compound & symmetry & system & functional & electron affinity χ [eV] \\
\hline
(11$\bar{2}$0) Al$_{3}$YN$_{4}$ surface & P3m1, trigonal & 8.2-Å-thick slab & HSE & 2.1 \\